Computed values

Calculations on an O atom (neighbours Zn at 1.98 Å (which has 4 O), Zn at 2.00 Å (4 O), In at 2.09 Å (5 O), Zn at 2.16 Å (5 O); 2.48 Å from the defect) at interstitial H (charge -1; as H on metal; nearest metals Zn at 1.5 Å, Zn at 1.9 Å, Zn at 2.3 Å, In at 2.7 Å and Zn at 3.3 Å) in In-Ga-Zn oxide (amorphous, 2:1:2 metal atomic ratio) with HSE06 ΔSCF on r2SCAN geometries (remark: not checked against measurements; a learned potential made the glass; usually not the lowest form at this charge; includes a lasting rearrangement of the glass; without the cell's charged background, about 0.2 eV higher per unit of positive charge) yield a core-level O 1s binding-energy shift (relative to its element's mean in the defect-free film) of -0.68 eV. Calculations on an O atom (neighbours Ga at 1.79 Å (which has 4 O), Zn at 1.89 Å (4 O), Zn at 1.92 Å (3 O); 2.54 Å from the defect) at interstitial H (charge -1; as H on metal; nearest metals Zn at 1.7 Å, Zn at 1.7 Å, Ga at 2.6 Å, Zn at 2.7 Å and Ga at 3.0 Å) in In-Ga-Zn oxide (amorphous, 1:3:6 metal atomic ratio) with LAK ΔSCF on r2SCAN geometries (remark: not checked against measurements; a learned potential made the glass; usually not the lowest form at this charge; without the cell's charged background, about 0.2 eV higher per unit of positive charge) yield a core-level O 1s binding-energy shift (relative to its element's mean in the defect-free film) of -0.19 eV. Calculations on an O atom (neighbours Zn at 1.95 Å (which has 4 O), Zn at 2.00 Å (4 O), Zn at 2.02 Å (4 O), Zn at 2.12 Å (3 O); 3.7 Å from the defect) at an O vacancy (charge 0; the missing O was bonded to 2 In and 2 Zn; nearest metals In at 1.4 Å, Zn at 2.1 Å, In at 2.7 Å, Zn at 3.2 Å and Zn at 3.3 Å) in amorphous In-Zn oxide (In:Zn = 1:3) with HSE06 ΔSCF on r2SCAN geometries (remark: not checked against measurements; a learned potential made the glass; includes a lasting rearrangement of the glass) yield a core-level O 1s binding-energy shift (relative to its element's mean in the defect-free film) of 0.12 eV. With r2SCAN ΔSCF, we obtain for an O atom (of a hydroxyl; neighbours Zn at 1.94 Å (which has 4 O), Ga at 2.02 Å (5 O); H at 0.964 Å; 0.96 Å from the defect) at interstitial H (charge -1; as a hydroxyl; nearest metals Zn at 2.4 Å, Zn at 2.4 Å, Ga at 2.5 Å, In at 2.9 Å and Ga at 2.9 Å) in amorphous InGaZnO4 of low density (5.53 g/cm³) (remark: a learned potential made the glass; metals trap two of the electrons, and in HSE06 such forms are almost never as stable as charge +1; includes a lasting rearrangement of the glass; without the cell's charged background, about 0.2 eV higher per unit of positive charge) a core-level O 1s binding-energy shift (relative to its element's mean in the defect-free film) of 1.21 eV. Calculations on an O atom (bonded to 3 Ga at 1.82 to 1.90 Å; 1.1 Å into the β-Ga2O3 from the interface) in a stack of non-crystalline Al₂O₃ on the (2̄01) plane of beta-phase Ga₂O₃ with HSE06 ΔSCF (remark: atoms' shifts narrowly missed their lab check; one small model of the interface; the glass has partly ordered) yield a core-level O 1s binding-energy shift (relative to the mean line inside the β-Ga2O3) of 0.26 eV. With r2SCAN ΔSCF, we obtain for the H–C complex (Hᵢ–C_Si) in α-quartz silicon dioxide (P3₂21) (charge +1, atom: O with 1 C at 1.29 Å and 1 Si at 1.70 Å, 1.3 Å from the defect) (remark: such values missed their lab check) a core-level O 1s binding-energy shift (relative to the perfect crystal) of 2.95 eV, an initial-state part of the O 1s shift (relative to the perfect crystal) of 3.08 eV and a final-state (screening) part of the O 1s shift (relative to the perfect crystal) of -0.13 eV. Calculations on an O atom (of a hydroxyl; neighbours Zn at 2.04 Å (which has 4 O), Zn at 2.18 Å (4 O), In at 2.18 Å (6 O); H at 0.989 Å; 0.99 Å from the defect) at interstitial H (charge -1; as a hydroxyl; nearest metals In at 2.5 Å, Zn at 2.5 Å, In at 2.6 Å, In at 2.6 Å and Zn at 2.7 Å) in amorphous In-Ga-Zn oxide (In:Ga:Zn = 2:1:1) with r2SCAN ΔSCF (remark: a learned potential made the glass; metals trap two of the electrons, and in HSE06 such forms are almost never as stable as charge +1; without the cell's charged background, about 0.2 eV higher per unit of positive charge) yield a core-level O 1s binding-energy shift (relative to its element's mean in the defect-free film) of 1.46 eV. With HSE06 ΔSCF, we obtain for an O atom (bonded to 3 Zr at 2.04 to 2.12 Å; 1.6 Å into the amorphous Hf0.5Zr0.5O2 from the interface) in a stack of amorphous Hf0.5Zr0.5O2 on amorphous SiO2 (remark: atoms' shifts narrowly missed their lab check; one small model of the interface) a core-level O 1s binding-energy shift (relative to the mean line inside the amorphous Hf0.5Zr0.5O2) of 0.49 eV. Calculations on the vacancy–Ge complex (VO–GeAl) in corundum (aluminum oxide) (charge -1, atom: O with 3 Al at 1.78 to 1.89 Å and 1 Ge at 2.14 Å, 2.1 Å from the defect) with r2SCAN ΔSCF (remark: such values missed their lab check) yield a core-level O 1s binding-energy shift (relative to the perfect crystal) of -1.53 eV, an initial-state part of the O 1s shift (relative to the perfect crystal) of -1.05 eV and a final-state (screening) part of the O 1s shift (relative to the perfect crystal) of -0.48 eV. Calculations on an O atom (bonded to 2 Si at 1.62 to 1.64 Å with an angle of 132°; 5.3 Å from the defect's centre; 1.6 Å into the amorphous SiO2 from the interface) at a regular Si-Si bond with added F (charge 0; spin moment 1 μB; 0.5 Å into the Si from the interface) in a stack of model 3 of the SiO₂/Si(001) interface with PBEsol ΔSCF on HSE06 geometries (remark: atoms' shifts narrowly missed their lab check; one small model of the interface; the mean of any spin-split line; the passivant doesn't stay bonded at the defect; the named bond stays whole, and another breaks) yield a core-level O 1s binding-energy shift (relative to the mean line inside the amorphous SiO2 without the defect) of -0.87 eV. With HSE06 ΔSCF on r2SCAN geometries, we obtain for an O atom (neighbours Ga at 1.81 Å (which has 4 O), Ga at 1.84 Å (4 O), Ga at 1.90 Å (5 O)) in gallium zinc oxide (amorphous, 2 Ga per 1 Zn) (quenched sample no. 1, free of defects) (remark: not checked against measurements; a learned potential made the glass) a core-level O 1s binding-energy shift (relative to its element's mean in the defect-free film) of 0.35 eV. Calculations on an O atom (neighbours Ga at 1.80 Å (which has 4 O), Zn at 2.08 Å (4 O), In at 2.12 Å (5 O)) in amorphous In-Ga-Zn oxide (In:Ga:Zn = 4:2:3) (defect-free, quenched sample 6) with HSE06 ΔSCF on r2SCAN geometries (remark: not checked against measurements; a learned potential made the glass) yield a core-level O 1s binding-energy shift (relative to its element's mean in the defect-free film) of 0.24 eV. Calculations on an O atom (bonded to 1 Ti at 2.06 Å, 2 Hf at 2.14 to 2.21 Å and 1 La at 2.48 Å; bonded to the added La; 2.1 Å into the amorphous HfO2 from the electrode's outer plane) at La on Hf's site (2.9 Å into the amorphous HfO2 from the electrode's outer plane) in a stack of TiN(001)/a-HfO₂/a-SiO₂/TiN(001) with 1.7 nm⁻² of excess O with PBEsol ΔSCF on r2SCAN geometries (remark: atoms' shifts narrowly missed their lab check; one small model of the interface; includes a wider rearrangement of the stack; the shift's zero is unsure by a few tenths of an eV) yield a core-level O 1s binding-energy shift (relative to the mean line 3 to 5.5 Å from the metal in the amorphous HfO2 without the defect) of -0.58 eV, an initial-state part of the O 1s shift (relative to the mean line 3 to 5.5 Å from the metal in the amorphous HfO2 without the defect) of -0.28 eV and a final-state (screening) part of the O 1s shift (relative to the mean line 3 to 5.5 Å from the metal in the amorphous HfO2 without the defect) of -0.30 eV. With HSE06 ΔSCF on r2SCAN geometries, we obtain for an O atom (neighbours Zn at 2.00 Å (which has 4 O), In at 2.13 Å (5 O), Zn at 2.14 Å (4 O), Zn at 2.14 Å (5 O); 2.81 Å from the defect) at an O vacancy holding one H (charge +1; as H on metal; the missing O was bonded to 2 In and 1 Zn; nearest metals Zn at 1.8 Å, In at 2.0 Å, In at 2.3 Å, In at 3.3 Å and Zn at 3.5 Å) in In-Ga-Zn oxide (amorphous, 2:1:3 metal atomic ratio) (remark: not checked against measurements; a learned potential made the glass; without the cell's charged background, about 0.2 eV higher per unit of positive charge) a core-level O 1s binding-energy shift (relative to its element's mean in the defect-free film) of -0.27 eV. With HSE06 ΔSCF on r2SCAN geometries, we obtain for the O–O complex (Oᵢ–Oᵢ) in zinc-blende Si₀.₅Ge₀.₅ (an ordered alloy, charge 0, atom: O with 1 Si at 1.61 Å and 1 Ge at 1.82 Å, part of the defect) (remark: such values missed their lab check; one k-point can split like atoms by about 0.3 eV) a core-level O 1s binding-energy shift (relative to interstitial O at charge 0) of 0.22 eV. With PBEsol ΔSCF on HSE06 geometries, we obtain for an O atom (bonded to 2 Al at 1.87 to 1.94 Å, 1 Zn at 2.04 Å and 1 In at 2.35 Å; 0.2 Å into the amorphous In3GaZn2O8 from the interface) in a stack of amorphous Al₂O₃ film on amorphous In₃GaZn₂O₈ (remark: atoms' shifts narrowly missed their lab check; one small model of the interface) a core-level O 1s binding-energy shift (relative to the mean line inside the amorphous In3GaZn2O8) of 0.86 eV, an initial-state part of the O 1s shift (relative to the mean line inside the amorphous In3GaZn2O8) of 0.36 eV and a final-state (screening) part of the O 1s shift (relative to the mean line inside the amorphous In3GaZn2O8) of 0.50 eV.